Simulation summary

When gaseous Ta(SiMe3)F4 (name: tetrafluoro(trimethylsilyl)tantalum) is calculated with ωB97X-D3(BJ), the Ta-Si distance is 2.616 Å, the shortest Ta-F distance (center to ligand) is 1.866 Å, the longest Ta-F distance (center to ligand) is 1.884 Å, the smallest F-Ta-F angle is 91 degrees, the largest F-Ta-F angle is 172 degrees and the smallest F-Ta-Si angle is 83 degrees.
We ran ωB97X-D3(BJ) on the gas-phase silylation TaF5 + SiHCl3 → Ta(SiCl3)F4 + HF and found that its Ta-Si distance (new bond in the first product) is 2.61 Å, its Ta-Si Mayer bond order (new bond in the first product) is 0.89, its Hirshfeld charge on the Ta in the first product is 0.84 e, its H-F distance (new bond in the second product) is 0.93 Å and its H-F Mayer bond order (new bond in the second product) is 0.97.
When gaseous Ta(SiMe3)Cl4⁻ (doublet, anion of: tetrachloro(trimethylsilyl)tantalum) is calculated with ωB97X-D3(BJ), the Ta-Si distance is 2.569 Å, the shortest Ta-Cl distance (center to ligand) is 2.341 Å, the longest Ta-Cl distance (center to ligand) is 2.410 Å, the smallest Cl-Ta-Cl angle is 90 degrees, the largest Cl-Ta-Cl angle is 179 degrees and the smallest Cl-Ta-Si angle is 88 degrees.
We ran ωB97X-D3(BJ) on the gas-phase silylation TaBr5 + SiHCl3 → Ta(SiCl3)Br4 + HBr and found that its Ta-Si distance (new bond in the first product) is 2.57 Å, its Ta-Si Mayer bond order (new bond in the first product) is 0.86, its Hirshfeld charge on the Ta in the first product is 0.38 e, its H-Br distance (new bond in the second product) is 1.42 Å and its H-Br Mayer bond order (new bond in the second product) is 0.99.